Crystal & Symmetry & Method & Result \\
\hline
40 nm of Si with 4.6×10²⁰ cm⁻³ P on 1×10¹⁸ cm⁻³ In, after 0.0011 s at 1125 °C & - & r2SCAN solubility by mass action in a pair-diffusion simulation & electrically active surface concentration 23.0 10¹⁹ cm⁻³ \\
B-Ta$_{2}$O$_{5}$ & - & DD-r2SCANH with spin-orbit coupling & energy by which the lowest direct gap exceeds the band gap with the DD-r2SCANH functional 0.22 eV \\
Cd$_{4}$OF$_{6}$ & #215 & r2SCAN & net magnetic moment μ 0.00 Bohr magnetons per atom \\
LaAgPb & #186 & PBEsol & V/N 26.5 Å³/atom \\